Calculated properties

Crystal & System & Theory & Remark & U_eff (q = +1) [eV] \\
\hline
an O vacancy near the interface of Al2O3 on Al0.25Ga0.75N(0001) & 3.2 Å into the amorphous Al2O3 from interface 2, the N face, (000-1), of Al0.25Ga0.75N against Al2O3, at a site bonded to 3 Al & TASK & one site in one model; includes a wider rearrangement of the stack; not converged with the cell's size; a lower structure may be missing; the same calculation in HSE06 missed its lab check & 0.91 \\